{"compound": "rosiaite-type lead metaantimonate", "system": "temperature: 300, mass of: Pb, mass: 87.6", "method": "Boltzmann equation in r²SCAN, with Pb's mass set to 87.6", "r2SCAN Boltzmann-transport lattice thermal conductivity κ_lat at 300 K, averaged over x, y and z, with the mass of one element artificially changed [W/mK]": 7.41, "r2SCAN Boltzmann-transport lattice thermal conductivity κ_l along the best-conducting direction at 300 K after mass substitution on one element [W/mK]": 9.27, "minimum over directions of the lattice thermal conductivity κ_l at 300 K from r2SCAN Boltzmann transport with mass substitution on one element [W/mK]": 3.69, "lattice thermal conductivity anisotropy κ_max/κ_min at 300 K with one element's mass changed (BTE, r2SCAN)": 2.52, "r2SCAN BTE isotope-pure κ_ph at T = 300 K, averaged over directions, with one element assigned a different mass [W/mK]": 7.44, "mean phonon Γ/ω at 300 K (r2SCAN BTE, atomic mass of one species altered) [%]": 1.21}
{"compound": "orthorhombic GaAl2N3", "space_group": "Cmc21, no. 36", "system": "temperature: 300, mass of: Al, mass: 69.7", "method": "Boltzmann equation in r²SCAN, with Al's mass set to 69.7", "r2SCAN Boltzmann-transport lattice thermal conductivity κ_lat at 300 K, averaged over x, y and z, with the mass of one element artificially changed [W/mK]": 221.33, "r2SCAN Boltzmann-transport lattice thermal conductivity κ_l along the best-conducting direction at 300 K after mass substitution on one element [W/mK]": 229.52, "minimum over directions of the lattice thermal conductivity κ_l at 300 K from r2SCAN Boltzmann transport with mass substitution on one element [W/mK]": 208.49, "lattice thermal conductivity anisotropy κ_max/κ_min at 300 K with one element's mass changed (BTE, r2SCAN)": 1.10, "r2SCAN BTE isotope-pure κ_ph at T = 300 K, averaged over directions, with one element assigned a different mass [W/mK]": 245.72, "mean phonon Γ/ω at 300 K (r2SCAN BTE, atomic mass of one species altered) [%]": 0.22}
{"compound": "rhombohedral NaSmTe2", "space_group": "R-3m, no. 166", "system": "temperature: 300, mass of: Te, mass: 79.0", "method": "Boltzmann equation in r²SCAN, with Te's mass set to 79", "r2SCAN Boltzmann-transport lattice thermal conductivity κ_lat at 300 K, averaged over x, y and z, with the mass of one element artificially changed [W/mK]": 1.88, "r2SCAN Boltzmann-transport lattice thermal conductivity κ_l along the best-conducting direction at 300 K after mass substitution on one element [W/mK]": 2.35, "minimum over directions of the lattice thermal conductivity κ_l at 300 K from r2SCAN Boltzmann transport with mass substitution on one element [W/mK]": 0.95, "lattice thermal conductivity anisotropy κ_max/κ_min at 300 K with one element's mass changed (BTE, r2SCAN)": 2.48, "r2SCAN BTE isotope-pure κ_ph at T = 300 K, averaged over directions, with one element assigned a different mass [W/mK]": 1.92, "mean phonon Γ/ω at 300 K (r2SCAN BTE, atomic mass of one species altered) [%]": 2.80}
{"compound": "monoclinic Cu2HgIn2S5", "space_group": "Cm, no. 8", "system": "temperature: 300, mass of: Hg, mass: 112.4", "method": "Boltzmann equation in r²SCAN, with Hg's mass set to 112.4", "remark": "without scattering by electrons", "r2SCAN Boltzmann-transport lattice thermal conductivity κ_lat at 300 K, averaged over x, y and z, with the mass of one element artificially changed [W/mK]": 2.05, "r2SCAN Boltzmann-transport lattice thermal conductivity κ_l along the best-conducting direction at 300 K after mass substitution on one element [W/mK]": 2.62, "minimum over directions of the lattice thermal conductivity κ_l at 300 K from r2SCAN Boltzmann transport with mass substitution on one element [W/mK]": 1.70, "lattice thermal conductivity anisotropy κ_max/κ_min at 300 K with one element's mass changed (BTE, r2SCAN)": 1.54, "r2SCAN BTE isotope-pure κ_ph at T = 300 K, averaged over directions, with one element assigned a different mass [W/mK]": 2.05, "κ_ph,a (300 K, r2SCAN BTE, modified mass for one atomic species) [W/mK]": 1.75}
{"compound": "LiAlTe2", "space_group": "I-42d", "system": "temperature: 300, mass of: Li, mass: 107.9", "method": "Boltzmann equation in r²SCAN, with Li's mass set to 107.9", "r2SCAN Boltzmann-transport lattice thermal conductivity κ_lat at 300 K, averaged over x, y and z, with the mass of one element artificially changed [W/mK]": 2.78, "r2SCAN Boltzmann-transport lattice thermal conductivity κ_l along the best-conducting direction at 300 K after mass substitution on one element [W/mK]": 3.02, "minimum over directions of the lattice thermal conductivity κ_l at 300 K from r2SCAN Boltzmann transport with mass substitution on one element [W/mK]": 2.66, "lattice thermal conductivity anisotropy κ_max/κ_min at 300 K with one element's mass changed (BTE, r2SCAN)": 1.14, "r2SCAN BTE isotope-pure κ_ph at T = 300 K, averaged over directions, with one element assigned a different mass [W/mK]": 2.83, "mean phonon Γ/ω at 300 K (r2SCAN BTE, atomic mass of one species altered) [%]": 1.56}
{"compound": "orthorhombic BaLa2O4", "space_group": "Pnma, no. 62", "system": "temperature: 300, mass of: Ba, mass: 40.0", "method": "Boltzmann equation in r²SCAN, with Ba's mass set to 40", "r2SCAN Boltzmann-transport lattice thermal conductivity κ_lat at 300 K, averaged over x, y and z, with the mass of one element artificially changed [W/mK]": 2.02, "r2SCAN Boltzmann-transport lattice thermal conductivity κ_l along the best-conducting direction at 300 K after mass substitution on one element [W/mK]": 3.14, "minimum over directions of the lattice thermal conductivity κ_l at 300 K from r2SCAN Boltzmann transport with mass substitution on one element [W/mK]": 1.43, "lattice thermal conductivity anisotropy κ_max/κ_min at 300 K with one element's mass changed (BTE, r2SCAN)": 2.20, "r2SCAN BTE isotope-pure κ_ph at T = 300 K, averaged over directions, with one element assigned a different mass [W/mK]": 2.02, "mean phonon Γ/ω at 300 K (r2SCAN BTE, atomic mass of one species altered) [%]": 5.61}
{"compound": "tetragonal AgCuInGaTe4", "space_group": "I-4, no. 82", "system": "temperature: 300, grain: 50, mass of: Cu, mass: 107.9", "method": "Boltzmann equation in r²SCAN, with Cu's mass set to 107.9", "r2SCAN Boltzmann-transport lattice thermal conductivity κ_lat at 300 K, averaged over x, y and z, with the mass of one element artificially changed [W/mK]": 3.39, "r2SCAN Boltzmann-transport lattice thermal conductivity κ_l along the best-conducting direction at 300 K after mass substitution on one element [W/mK]": 3.49, "minimum over directions of the lattice thermal conductivity κ_l at 300 K from r2SCAN Boltzmann transport with mass substitution on one element [W/mK]": 3.21, "lattice thermal conductivity anisotropy κ_max/κ_min at 300 K with one element's mass changed (BTE, r2SCAN)": 1.08, "r2SCAN BTE isotope-pure κ_ph at T = 300 K, averaged over directions, with one element assigned a different mass [W/mK]": 3.41, "mean phonon Γ/ω at 300 K (r2SCAN BTE, atomic mass of one species altered) [%]": 2.58}
{"compound": "tetragonal Ga2GeO5", "space_group": "I41/amd, no. 141", "system": "temperature: 300, mass of: O, mass: 4.0", "method": "Boltzmann equation in r²SCAN, with O's mass set to 4", "r2SCAN Boltzmann-transport lattice thermal conductivity κ_lat at 300 K, averaged over x, y and z, with the mass of one element artificially changed [W/mK]": 6.21, "r2SCAN Boltzmann-transport lattice thermal conductivity κ_l along the best-conducting direction at 300 K after mass substitution on one element [W/mK]": 8.05, "minimum over directions of the lattice thermal conductivity κ_l at 300 K from r2SCAN Boltzmann transport with mass substitution on one element [W/mK]": 2.53, "lattice thermal conductivity anisotropy κ_max/κ_min at 300 K with one element's mass changed (BTE, r2SCAN)": 3.19, "r2SCAN BTE isotope-pure κ_ph at T = 300 K, averaged over directions, with one element assigned a different mass [W/mK]": 6.26, "mean phonon Γ/ω at 300 K (r2SCAN BTE, atomic mass of one species altered) [%]": 3.26}
{"compound": "orthorhombic dicalcium stannide", "system": "temperature: 300, mass of: Ca, mass: 300.0", "method": "Boltzmann equation in r²SCAN, with Ca's mass set to 300", "r2SCAN Boltzmann-transport lattice thermal conductivity κ_lat at 300 K, averaged over x, y and z, with the mass of one element artificially changed [W/mK]": 0.87, "r2SCAN Boltzmann-transport lattice thermal conductivity κ_l along the best-conducting direction at 300 K after mass substitution on one element [W/mK]": 0.98, "minimum over directions of the lattice thermal conductivity κ_l at 300 K from r2SCAN Boltzmann transport with mass substitution on one element [W/mK]": 0.72, "lattice thermal conductivity anisotropy κ_max/κ_min at 300 K with one element's mass changed (BTE, r2SCAN)": 1.35, "r2SCAN BTE isotope-pure κ_ph at T = 300 K, averaged over directions, with one element assigned a different mass [W/mK]": 0.88, "mean phonon Γ/ω at 300 K (r2SCAN BTE, atomic mass of one species altered) [%]": 2.12}
{"compound": "tetragonal Cu6ZnFe2Ge3S12", "space_group": "I-4, no. 82", "system": "temperature: 300, mass of: Ge, mass: 118.7", "method": "Boltzmann equation in r²SCAN, with Ge's mass set to 118.7", "remark": "without scattering by spins", "r2SCAN Boltzmann-transport lattice thermal conductivity κ_lat at 300 K, averaged over x, y and z, with the mass of one element artificially changed [W/mK]": 7.96, "r2SCAN Boltzmann-transport lattice thermal conductivity κ_l along the best-conducting direction at 300 K after mass substitution on one element [W/mK]": 8.16, "minimum over directions of the lattice thermal conductivity κ_l at 300 K from r2SCAN Boltzmann transport with mass substitution on one element [W/mK]": 7.57, "lattice thermal conductivity anisotropy κ_max/κ_min at 300 K with one element's mass changed (BTE, r2SCAN)": 1.08, "r2SCAN BTE isotope-pure κ_ph at T = 300 K, averaged over directions, with one element assigned a different mass [W/mK]": 8.05, "κ_ph,a (300 K, r2SCAN BTE, modified mass for one atomic species) [W/mK]": 8.16}
{"compound": "orthorhombic Mg2AsN3", "space_group": "Cmc21, no. 36", "system": "temperature: 300, mass of: As, mass: 28.0", "method": "Boltzmann equation in r²SCAN, with As's mass set to 28", "r2SCAN Boltzmann-transport lattice thermal conductivity κ_lat at 300 K, averaged over x, y and z, with the mass of one element artificially changed [W/mK]": 46.36, "r2SCAN Boltzmann-transport lattice thermal conductivity κ_l along the best-conducting direction at 300 K after mass substitution on one element [W/mK]": 52.83, "minimum over directions of the lattice thermal conductivity κ_l at 300 K from r2SCAN Boltzmann transport with mass substitution on one element [W/mK]": 40.54, "lattice thermal conductivity anisotropy κ_max/κ_min at 300 K with one element's mass changed (BTE, r2SCAN)": 1.30, "r2SCAN BTE isotope-pure κ_ph at T = 300 K, averaged over directions, with one element assigned a different mass [W/mK]": 48.58, "mean phonon Γ/ω at 300 K (r2SCAN BTE, atomic mass of one species altered) [%]": 0.58}
{"compound": "monoclinic MgBe2Te3", "space_group": "Cc, no. 9", "system": "temperature: 300, mass of: Mg, mass: 112.4", "method": "Boltzmann equation in r²SCAN, with Mg's mass set to 112.4", "r2SCAN Boltzmann-transport lattice thermal conductivity κ_lat at 300 K, averaged over x, y and z, with the mass of one element artificially changed [W/mK]": 8.20, "r2SCAN Boltzmann-transport lattice thermal conductivity κ_l along the best-conducting direction at 300 K after mass substitution on one element [W/mK]": 8.51, "minimum over directions of the lattice thermal conductivity κ_l at 300 K from r2SCAN Boltzmann transport with mass substitution on one element [W/mK]": 7.83, "lattice thermal conductivity anisotropy κ_max/κ_min at 300 K with one element's mass changed (BTE, r2SCAN)": 1.09, "r2SCAN BTE isotope-pure κ_ph at T = 300 K, averaged over directions, with one element assigned a different mass [W/mK]": 8.62, "mean phonon Γ/ω at 300 K (r2SCAN BTE, atomic mass of one species altered) [%]": 0.72}
{"compound": "monoclinic Cd2Ge2As3P", "space_group": "C2, no. 5", "system": "temperature: 300, mass of: Ge, mass: 118.7", "method": "Boltzmann equation in r²SCAN+rVV10, with Ge's mass set to 118.7", "r2SCAN Boltzmann-transport lattice thermal conductivity κ_lat at 300 K, averaged over x, y and z, with the mass of one element artificially changed [W/mK]": 8.24, "r2SCAN Boltzmann-transport lattice thermal conductivity κ_l along the best-conducting direction at 300 K after mass substitution on one element [W/mK]": 8.43, "minimum over directions of the lattice thermal conductivity κ_l at 300 K from r2SCAN Boltzmann transport with mass substitution on one element [W/mK]": 7.96, "lattice thermal conductivity anisotropy κ_max/κ_min at 300 K with one element's mass changed (BTE, r2SCAN)": 1.06, "r2SCAN BTE isotope-pure κ_ph at T = 300 K, averaged over directions, with one element assigned a different mass [W/mK]": 8.38, "mean phonon Γ/ω at 300 K (r2SCAN BTE, atomic mass of one species altered) [%]": 1.20}
{"compound": "hexagonal SrCa2Lu6O12", "space_group": "P-6, no. 174", "system": "temperature: 300, mass of: Lu, mass: 88.9", "method": "Boltzmann equation in r²SCAN, with Lu's mass set to 88.9", "r2SCAN Boltzmann-transport lattice thermal conductivity κ_lat at 300 K, averaged over x, y and z, with the mass of one element artificially changed [W/mK]": 2.39, "r2SCAN BTE isotope-pure κ_ph at T = 300 K, averaged over directions, with one element assigned a different mass [W/mK]": 2.40, "mean phonon Γ/ω at 300 K (r2SCAN BTE, atomic mass of one species altered) [%]": 4.81, "relative coherence contribution to the lattice thermal conductivity at 300 K (BTE, r2SCAN, one element's mass changed) [%]": 26.43, "four-phonon scattering fraction for heat-carrying modes at 300 K from the Boltzmann transport equation with r2SCAN and an altered atomic mass for one element [%]": 9.5, "κ-weighted median phonon MFP at 300 K with mass substitution on one element (Boltzmann transport, r2SCAN meta-GGA) [nm]": 3.8}
{"compound": "chalcopyrite MgSnAs2", "system": "temperature: 300, mass of: Mg, mass: 118.7", "method": "Boltzmann equation in r²SCAN+rVV10, with Mg's mass set to 118.7", "r2SCAN Boltzmann-transport lattice thermal conductivity κ_lat at 300 K, averaged over x, y and z, with the mass of one element artificially changed [W/mK]": 11.58, "r2SCAN Boltzmann-transport lattice thermal conductivity κ_l along the best-conducting direction at 300 K after mass substitution on one element [W/mK]": 12.17, "minimum over directions of the lattice thermal conductivity κ_l at 300 K from r2SCAN Boltzmann transport with mass substitution on one element [W/mK]": 11.28, "lattice thermal conductivity anisotropy κ_max/κ_min at 300 K with one element's mass changed (BTE, r2SCAN)": 1.08, "r2SCAN BTE isotope-pure κ_ph at T = 300 K, averaged over directions, with one element assigned a different mass [W/mK]": 11.94, "mean phonon Γ/ω at 300 K (r2SCAN BTE, atomic mass of one species altered) [%]": 1.00}
{"compound": "triclinic AgZn3InS5", "space_group": "P1, no. 1", "system": "temperature: 300, mass of: Ag, mass: 63.5", "method": "Boltzmann equation in r²SCAN, with Ag's mass set to 63.5", "r2SCAN Boltzmann-transport lattice thermal conductivity κ_lat at 300 K, averaged over x, y and z, with the mass of one element artificially changed [W/mK]": 6.09, "r2SCAN Boltzmann-transport lattice thermal conductivity κ_l along the best-conducting direction at 300 K after mass substitution on one element [W/mK]": 6.49, "minimum over directions of the lattice thermal conductivity κ_l at 300 K from r2SCAN Boltzmann transport with mass substitution on one element [W/mK]": 5.78, "lattice thermal conductivity anisotropy κ_max/κ_min at 300 K with one element's mass changed (BTE, r2SCAN)": 1.12, "r2SCAN BTE isotope-pure κ_ph at T = 300 K, averaged over directions, with one element assigned a different mass [W/mK]": 6.13, "mean phonon Γ/ω at 300 K (r2SCAN BTE, atomic mass of one species altered) [%]": 2.28}
{"compound": "wurtzite-derived Mg2SbN3", "system": "temperature: 300, mass of: Sb, mass: 24.3", "method": "Boltzmann equation in r²SCAN, with Sb's mass set to 24.3", "r2SCAN Boltzmann-transport lattice thermal conductivity κ_lat at 300 K, averaged over x, y and z, with the mass of one element artificially changed [W/mK]": 63.40, "r2SCAN Boltzmann-transport lattice thermal conductivity κ_l along the best-conducting direction at 300 K after mass substitution on one element [W/mK]": 71.01, "minimum over directions of the lattice thermal conductivity κ_l at 300 K from r2SCAN Boltzmann transport with mass substitution on one element [W/mK]": 56.32, "lattice thermal conductivity anisotropy κ_max/κ_min at 300 K with one element's mass changed (BTE, r2SCAN)": 1.26, "r2SCAN BTE isotope-pure κ_ph at T = 300 K, averaged over directions, with one element assigned a different mass [W/mK]": 67.62, "mean phonon Γ/ω at 300 K (r2SCAN BTE, atomic mass of one species altered) [%]": 0.42}
{"compound": "BiGa2Se4", "space_group": "P4/nnc", "system": "temperature: 300, grain: 20, mass of: Se, mass: 127.6", "method": "Boltzmann equation in r²SCAN+rVV10, with Se's mass set to 127.6", "r2SCAN Boltzmann-transport lattice thermal conductivity κ_lat at 300 K, averaged over x, y and z, with the mass of one element artificially changed [W/mK]": 2.66, "r2SCAN Boltzmann-transport lattice thermal conductivity κ_l along the best-conducting direction at 300 K after mass substitution on one element [W/mK]": 4.10, "minimum over directions of the lattice thermal conductivity κ_l at 300 K from r2SCAN Boltzmann transport with mass substitution on one element [W/mK]": 1.94, "lattice thermal conductivity anisotropy κ_max/κ_min at 300 K with one element's mass changed (BTE, r2SCAN)": 2.11, "r2SCAN BTE isotope-pure κ_ph at T = 300 K, averaged over directions, with one element assigned a different mass [W/mK]": 2.74, "mean phonon Γ/ω at 300 K (r2SCAN BTE, atomic mass of one species altered) [%]": 1.07}
{"compound": "hexagonal Ba3As2P", "space_group": "P-62m, no. 189", "system": "temperature: 300, mass of: P, mass: 300.0", "method": "Boltzmann equation in r²SCAN+rVV10, with P's mass set to 300", "r2SCAN Boltzmann-transport lattice thermal conductivity κ_lat at 300 K, averaged over x, y and z, with the mass of one element artificially changed [W/mK]": 1.45, "r2SCAN Boltzmann-transport lattice thermal conductivity κ_l along the best-conducting direction at 300 K after mass substitution on one element [W/mK]": 1.54, "minimum over directions of the lattice thermal conductivity κ_l at 300 K from r2SCAN Boltzmann transport with mass substitution on one element [W/mK]": 1.41, "lattice thermal conductivity anisotropy κ_max/κ_min at 300 K with one element's mass changed (BTE, r2SCAN)": 1.10, "r2SCAN BTE isotope-pure κ_ph at T = 300 K, averaged over directions, with one element assigned a different mass [W/mK]": 1.46, "mean phonon Γ/ω at 300 K (r2SCAN BTE, atomic mass of one species altered) [%]": 2.40}
{"compound": "cubic Ba3Ta4O12", "space_group": "Im-3m, no. 229", "system": "temperature: 300, mass of: Ta, mass: 92.9", "method": "Boltzmann equation in r²SCAN, with Ta's mass set to 92.9", "remark": "without scattering by electrons; metallic, and in good metals electrons carry most of the heat; the lattice part leaves out scattering by electrons, so may be too high", "r2SCAN Boltzmann-transport lattice thermal conductivity κ_lat at 300 K, averaged over x, y and z, with the mass of one element artificially changed [W/mK]": 12.12, "r2SCAN Boltzmann-transport lattice thermal conductivity κ_l along the best-conducting direction at 300 K after mass substitution on one element [W/mK]": 12.12, "minimum over directions of the lattice thermal conductivity κ_l at 300 K from r2SCAN Boltzmann transport with mass substitution on one element [W/mK]": 12.12, "lattice thermal conductivity anisotropy κ_max/κ_min at 300 K with one element's mass changed (BTE, r2SCAN)": 1.00, "r2SCAN BTE isotope-pure κ_ph at T = 300 K, averaged over directions, with one element assigned a different mass [W/mK]": 12.16, "κ_ph,a (300 K, r2SCAN BTE, modified mass for one atomic species) [W/mK]": 12.12}
{"compound": "orthorhombic LiTlPbO4", "space_group": "Imma, no. 74", "system": "temperature: 300, mass of: Tl, mass: 114.8", "method": "Boltzmann equation in r²SCAN, with Tl's mass set to 114.8", "r2SCAN Boltzmann-transport lattice thermal conductivity κ_lat at 300 K, averaged over x, y and z, with the mass of one element artificially changed [W/mK]": 3.36, "r2SCAN Boltzmann-transport lattice thermal conductivity κ_l along the best-conducting direction at 300 K after mass substitution on one element [W/mK]": 3.93, "minimum over directions of the lattice thermal conductivity κ_l at 300 K from r2SCAN Boltzmann transport with mass substitution on one element [W/mK]": 2.98, "lattice thermal conductivity anisotropy κ_max/κ_min at 300 K with one element's mass changed (BTE, r2SCAN)": 1.32, "r2SCAN BTE isotope-pure κ_ph at T = 300 K, averaged over directions, with one element assigned a different mass [W/mK]": 3.36, "mean phonon Γ/ω at 300 K (r2SCAN BTE, atomic mass of one species altered) [%]": 7.17}
{"compound": "double perovskite barium zinc tungstate", "system": "temperature: 300, mass of: Zn, mass: 24.3", "method": "Boltzmann equation in r²SCAN, with Zn's mass set to 24.3", "r2SCAN Boltzmann-transport lattice thermal conductivity κ_lat at 300 K, averaged over x, y and z, with the mass of one element artificially changed [W/mK]": 5.04, "r2SCAN Boltzmann-transport lattice thermal conductivity κ_l along the best-conducting direction at 300 K after mass substitution on one element [W/mK]": 5.04, "minimum over directions of the lattice thermal conductivity κ_l at 300 K from r2SCAN Boltzmann transport with mass substitution on one element [W/mK]": 5.04, "lattice thermal conductivity anisotropy κ_max/κ_min at 300 K with one element's mass changed (BTE, r2SCAN)": 1.00, "r2SCAN BTE isotope-pure κ_ph at T = 300 K, averaged over directions, with one element assigned a different mass [W/mK]": 5.06, "mean phonon Γ/ω at 300 K (r2SCAN BTE, atomic mass of one species altered) [%]": 2.87}
{"compound": "orthorhombic AgMgGaTe3", "space_group": "C2221, no. 20", "system": "temperature: 300, mass of: Ag, mass: 63.5", "method": "Boltzmann equation in r²SCAN+rVV10, with Ag's mass set to 63.5", "r2SCAN Boltzmann-transport lattice thermal conductivity κ_lat at 300 K, averaged over x, y and z, with the mass of one element artificially changed [W/mK]": 2.48, "r2SCAN Boltzmann-transport lattice thermal conductivity κ_l along the best-conducting direction at 300 K after mass substitution on one element [W/mK]": 2.83, "minimum over directions of the lattice thermal conductivity κ_l at 300 K from r2SCAN Boltzmann transport with mass substitution on one element [W/mK]": 2.09, "lattice thermal conductivity anisotropy κ_max/κ_min at 300 K with one element's mass changed (BTE, r2SCAN)": 1.35, "r2SCAN BTE isotope-pure κ_ph at T = 300 K, averaged over directions, with one element assigned a different mass [W/mK]": 2.51, "mean phonon Γ/ω at 300 K (r2SCAN BTE, atomic mass of one species altered) [%]": 2.06}
{"compound": "tetragonal zinc carbodiimide (ZnCN2)", "space_group": "I-42d, no. 122", "system": "temperature: 300, grain: 20, mass of: Zn, mass: 14.0", "method": "Boltzmann equation in r²SCAN, with Zn's mass set to 14", "r2SCAN Boltzmann-transport lattice thermal conductivity κ_lat at 300 K, averaged over x, y and z, with the mass of one element artificially changed [W/mK]": 7.98, "r2SCAN Boltzmann-transport lattice thermal conductivity κ_l along the best-conducting direction at 300 K after mass substitution on one element [W/mK]": 9.29, "minimum over directions of the lattice thermal conductivity κ_l at 300 K from r2SCAN Boltzmann transport with mass substitution on one element [W/mK]": 7.32, "lattice thermal conductivity anisotropy κ_max/κ_min at 300 K with one element's mass changed (BTE, r2SCAN)": 1.27, "r2SCAN BTE isotope-pure κ_ph at T = 300 K, averaged over directions, with one element assigned a different mass [W/mK]": 8.01, "mean phonon Γ/ω at 300 K (r2SCAN BTE, atomic mass of one species altered) [%]": 1.54}
{"compound": "olivine-type CaMgGeO4", "system": "temperature: 300, mass of: Mg, mass: 40.1", "method": "Boltzmann equation in r²SCAN, with Mg's mass set to 40.1", "r2SCAN Boltzmann-transport lattice thermal conductivity κ_lat at 300 K, averaged over x, y and z, with the mass of one element artificially changed [W/mK]": 6.62, "r2SCAN Boltzmann-transport lattice thermal conductivity κ_l along the best-conducting direction at 300 K after mass substitution on one element [W/mK]": 8.00, "minimum over directions of the lattice thermal conductivity κ_l at 300 K from r2SCAN Boltzmann transport with mass substitution on one element [W/mK]": 4.79, "lattice thermal conductivity anisotropy κ_max/κ_min at 300 K with one element's mass changed (BTE, r2SCAN)": 1.67, "r2SCAN BTE isotope-pure κ_ph at T = 300 K, averaged over directions, with one element assigned a different mass [W/mK]": 6.74, "mean phonon Γ/ω at 300 K (r2SCAN BTE, atomic mass of one species altered) [%]": 1.83}
{"compound": "Cu2B2Te3Se", "space_group": "C2", "system": "temperature: 300, mass of: Te, mass: 32.1", "method": "Boltzmann equation in r²SCAN, with Te's mass set to 32.1", "r2SCAN Boltzmann-transport lattice thermal conductivity κ_lat at 300 K, averaged over x, y and z, with the mass of one element artificially changed [W/mK]": 7.79, "r2SCAN Boltzmann-transport lattice thermal conductivity κ_l along the best-conducting direction at 300 K after mass substitution on one element [W/mK]": 8.61, "minimum over directions of the lattice thermal conductivity κ_l at 300 K from r2SCAN Boltzmann transport with mass substitution on one element [W/mK]": 7.03, "lattice thermal conductivity anisotropy κ_max/κ_min at 300 K with one element's mass changed (BTE, r2SCAN)": 1.22, "r2SCAN BTE isotope-pure κ_ph at T = 300 K, averaged over directions, with one element assigned a different mass [W/mK]": 7.95, "mean phonon Γ/ω at 300 K (r2SCAN BTE, atomic mass of one species altered) [%]": 1.34}
{"compound": "stannite copper magnesium tin sulfide", "system": "temperature: 300, mass of: S, mass: 103.3", "method": "Boltzmann equation in r²SCAN, with S's mass set to 103.3", "r2SCAN Boltzmann-transport lattice thermal conductivity κ_lat at 300 K, averaged over x, y and z, with the mass of one element artificially changed [W/mK]": 5.49, "r2SCAN Boltzmann-transport lattice thermal conductivity κ_l along the best-conducting direction at 300 K after mass substitution on one element [W/mK]": 5.86, "minimum over directions of the lattice thermal conductivity κ_l at 300 K from r2SCAN Boltzmann transport with mass substitution on one element [W/mK]": 4.76, "lattice thermal conductivity anisotropy κ_max/κ_min at 300 K with one element's mass changed (BTE, r2SCAN)": 1.23, "r2SCAN BTE isotope-pure κ_ph at T = 300 K, averaged over directions, with one element assigned a different mass [W/mK]": 5.54, "mean phonon Γ/ω at 300 K (r2SCAN BTE, atomic mass of one species altered) [%]": 2.06}
{"compound": "LaSnSbO6", "space_group": "P312", "system": "temperature: 300, mass of: Sn, mass: 47.9", "method": "Boltzmann equation in r²SCAN, with Sn's mass set to 47.9", "r2SCAN Boltzmann-transport lattice thermal conductivity κ_lat at 300 K, averaged over x, y and z, with the mass of one element artificially changed [W/mK]": 8.20, "r2SCAN Boltzmann-transport lattice thermal conductivity κ_l along the best-conducting direction at 300 K after mass substitution on one element [W/mK]": 9.06, "minimum over directions of the lattice thermal conductivity κ_l at 300 K from r2SCAN Boltzmann transport with mass substitution on one element [W/mK]": 6.46, "lattice thermal conductivity anisotropy κ_max/κ_min at 300 K with one element's mass changed (BTE, r2SCAN)": 1.40, "r2SCAN BTE isotope-pure κ_ph at T = 300 K, averaged over directions, with one element assigned a different mass [W/mK]": 8.23, "mean phonon Γ/ω at 300 K (r2SCAN BTE, atomic mass of one species altered) [%]": 1.06}
{"compound": "α-rhodium sesquioxide", "system": "temperature: 300, grain: 20, mass of: O, mass: 40.0", "method": "Boltzmann equation in r²SCAN, with O's mass set to 40", "r2SCAN Boltzmann-transport lattice thermal conductivity κ_lat at 300 K, averaged over x, y and z, with the mass of one element artificially changed [W/mK]": 42.81, "r2SCAN Boltzmann-transport lattice thermal conductivity κ_l along the best-conducting direction at 300 K after mass substitution on one element [W/mK]": 46.75, "minimum over directions of the lattice thermal conductivity κ_l at 300 K from r2SCAN Boltzmann transport with mass substitution on one element [W/mK]": 40.84, "lattice thermal conductivity anisotropy κ_max/κ_min at 300 K with one element's mass changed (BTE, r2SCAN)": 1.14, "r2SCAN BTE isotope-pure κ_ph at T = 300 K, averaged over directions, with one element assigned a different mass [W/mK]": 42.97, "mean phonon Γ/ω at 300 K (r2SCAN BTE, atomic mass of one species altered) [%]": 0.30}
{"compound": "tetragonal Sr4Ti3O10", "space_group": "I4/mmm, no. 139", "system": "temperature: 300, mass of: Sr, mass: 40.1", "method": "Boltzmann equation in r²SCAN, with Sr's mass set to 40.1", "r2SCAN Boltzmann-transport lattice thermal conductivity κ_lat at 300 K, averaged over x, y and z, with the mass of one element artificially changed [W/mK]": 4.23, "r2SCAN Boltzmann-transport lattice thermal conductivity κ_l along the best-conducting direction at 300 K after mass substitution on one element [W/mK]": 5.03, "minimum over directions of the lattice thermal conductivity κ_l at 300 K from r2SCAN Boltzmann transport with mass substitution on one element [W/mK]": 2.62, "lattice thermal conductivity anisotropy κ_max/κ_min at 300 K with one element's mass changed (BTE, r2SCAN)": 1.92, "r2SCAN BTE isotope-pure κ_ph at T = 300 K, averaged over directions, with one element assigned a different mass [W/mK]": 4.23, "mean phonon Γ/ω at 300 K (r2SCAN BTE, atomic mass of one species altered) [%]": 4.67}
{"compound": "rock-salt strontia", "system": "temperature: 300, mass of: O, mass: 4.0", "method": "Boltzmann equation in r²SCAN, with O's mass set to 4", "r2SCAN Boltzmann-transport lattice thermal conductivity κ_lat at 300 K, averaged over x, y and z, with the mass of one element artificially changed [W/mK]": 28.74, "r2SCAN Boltzmann-transport lattice thermal conductivity κ_l along the best-conducting direction at 300 K after mass substitution on one element [W/mK]": 28.74, "minimum over directions of the lattice thermal conductivity κ_l at 300 K from r2SCAN Boltzmann transport with mass substitution on one element [W/mK]": 28.74, "lattice thermal conductivity anisotropy κ_max/κ_min at 300 K with one element's mass changed (BTE, r2SCAN)": 1.00, "r2SCAN BTE isotope-pure κ_ph at T = 300 K, averaged over directions, with one element assigned a different mass [W/mK]": 29.73, "mean phonon Γ/ω at 300 K (r2SCAN BTE, atomic mass of one species altered) [%]": 2.02}
{"compound": "cadmium tin diphosphide chalcopyrite", "system": "temperature: 300, mass of: Cd, mass: 24.3", "method": "Boltzmann equation in r²SCAN+rVV10, with Cd's mass set to 24.3", "r2SCAN Boltzmann-transport lattice thermal conductivity κ_lat at 300 K, averaged over x, y and z, with the mass of one element artificially changed [W/mK]": 19.12, "r2SCAN Boltzmann-transport lattice thermal conductivity κ_l along the best-conducting direction at 300 K after mass substitution on one element [W/mK]": 19.82, "minimum over directions of the lattice thermal conductivity κ_l at 300 K from r2SCAN Boltzmann transport with mass substitution on one element [W/mK]": 18.77, "lattice thermal conductivity anisotropy κ_max/κ_min at 300 K with one element's mass changed (BTE, r2SCAN)": 1.06, "r2SCAN BTE isotope-pure κ_ph at T = 300 K, averaged over directions, with one element assigned a different mass [W/mK]": 20.33, "mean phonon Γ/ω at 300 K (r2SCAN BTE, atomic mass of one species altered) [%]": 0.97}